First-principles data

compound  space group  case  method  remark  result
ScZrCoZn  P4mm  sheared by +4.5% between the [001] and [100] axes  PET-OMat-S (machine-learned potential)  -  strain energy 4.308 meV/atom; shear stress component 1.794 GPa
Cs2SrCdCl6  Fm-3m  +1.6% biaxial strain in the (110) plane, other dimensions held  DFT-PBEsol  -  strain energy 3.059 meV/atom; average in-plane stress (σ_xx + σ_yy)/2 (tensile > 0) 0.933 GPa
AlSiTe  R-3m  +1.5% shear strain between [1-100] and [0001]  rev-vdW-DF2  -  strain energy 0.256 meV/atom; shear stress component 0.207 GPa
omega-phase titanium  -  uniaxial [1-100] strain of +1.2%  spline MEAM (force field)  -  strain energy 0.914 meV/atom; stress along the uniaxial loading direction (positive for tension) 1.393 GPa
GaAl5N6  P3m1  uniaxial [0001] strain of -2%  DFT-r2SCAN  -  strain energy 6.045 meV/atom; stress along the uniaxial loading direction (positive for tension) -8.923 GPa
Al2TeSe4  I4/m  uniaxial [110] strain of -2%  SOGGA  -  strain energy 1.527 meV/atom; stress along the uniaxial loading direction (positive for tension) -0.972 GPa
hexagonal cadmium telluride  -  sheared by +1.5% between the [11-20] and [1-100] axes  DFT-r2SCAN  -  strain energy 0.324 meV/atom; shear stress component 0.196 GPa
Ag2AsS3  Imm2  -3% biaxial strain in the (100) plane  DFT-r2SCAN  doubtful  strain energy 10.30 meV/atom
YTlSe2  P63/mmc  (0001) biaxial strain, ε = -2%  PET-OMat-S (machine-learned potential)  -  strain energy 5.585 meV/atom; average in-plane stress (σ_xx + σ_yy)/2 (tensile > 0) -1.558 GPa
Rb2PdS2  Immm  uniaxial [100] strain of +0.5%  DFT-PBEsol  -  strain energy 0.182 meV/atom; stress along the uniaxial loading direction (positive for tension) 0.456 GPa
MgSnP2O8  C2/m  (100) biaxial strain, ε = -1.5%  DFT-PBEsol  -  strain energy 3.536 meV/atom; average in-plane stress (σ_xx + σ_yy)/2 (tensile > 0) -3.384 GPa
Pt2Cu5Ni  I4/mmm  (100) biaxial strain, ε = +2%  DFT-HSE06  -  strain energy 8.454 meV/atom; average in-plane stress (σ_xx + σ_yy)/2 (tensile > 0) 5.396 GPa
Ba2NF  R-3m  (0001) biaxial strain, ε = +2.4%  DFT-PBEsol  -  strain energy 7.502 meV/atom; average in-plane stress (σ_xx + σ_yy)/2 (tensile > 0) 2.209 GPa
Al2S2IBr  Cm  sheared by +2.4% between the [010] and [100] axes  PET-OMat-S+D3(BJ) (machine-learned potential)  -  strain energy 0.458 meV/atom; shear stress component 0.220 GPa
Tl2SiSe3  P-1  (001) biaxial strain, ε = -2.4%  SevenNet-0 (machine-learned potential)  -  strain energy 1.597 meV/atom; average in-plane stress (σ_xx + σ_yy)/2 (tensile > 0) -0.337 GPa
TaSi2  Fddd  +2.25% shear strain between [100] and [001]  SevenNet-0 (machine-learned potential)  -  strain energy 1.404 meV/atom; shear stress component 1.350 GPa
CdZn3S3Te  P3m1  uniaxial [1-100] strain of +1.5%  DFT-PBEsol  -  strain energy 1.104 meV/atom; stress along the uniaxial loading direction (positive for tension) 1.047 GPa
cadmium sulphide  R3m  (0001) biaxial strain, ε = +2.25%  DFT (LDA)  -  strain energy 7.623 meV/atom; average in-plane stress (σ_xx + σ_yy)/2 (tensile > 0) 2.215 GPa
CdAlGaSe3Te  P1  +1.5% biaxial strain in the (100) plane  DFT (LDA)  -  strain energy 2.716 meV/atom; average in-plane stress (σ_xx + σ_yy)/2 (tensile > 0) 1.081 GPa
Ba2LaRuO6  R-3  +0.75% biaxial strain in the (0001) plane  SevenNet-0 (machine-learned potential)  not the ground state  strain energy 0.887 meV/atom; average in-plane stress (σ_xx + σ_yy)/2 (tensile > 0) 1.190 GPa
Rb3KI4  Cmmm  (001) biaxial strain, ε = -3%  MACE-MPA-0 (machine-learned potential)  -  strain energy 4.995 meV/atom; average in-plane stress (σ_xx + σ_yy)/2 (tensile > 0) -0.564 GPa
SrCaNI  P-3m1  -1.5% biaxial strain in the (0001) plane  MACE-MPA-0+D3(BJ) (machine-learned potential)  -  strain energy 4.427 meV/atom; average in-plane stress (σ_xx + σ_yy)/2 (tensile > 0) -2.002 GPa
TiNiGe  Pnma  +2% uniaxial strain along [010]  DFT-r2SCAN  -  strain energy 3.141 meV/atom; stress along the uniaxial loading direction (positive for tension) 3.697 GPa
Y3ScO6  R-3  uniaxial [11-20] strain of -2%  DFT-r2SCAN  -  strain energy 3.432 meV/atom; stress along the uniaxial loading direction (positive for tension) -3.879 GPa